DFT results

Zn-Fe-Ir compound ZnFeIr$_2$ in Fm-3m | PET-OMat-S (machine-learned potential) | bulk modulus K 236 GPa
L10 RhV | r2SCAN | bulk modulus K 254 GPa
ClF$_3$H$_2$Na$_6$ in Cm | SevenNet-0 (machine-learned potential) | bulk modulus K 25 GPa
Mg2Cd5Te7 in R3m | PET-MAD-S 1.6 (machine-learned potential) | bulk modulus K 37 GPa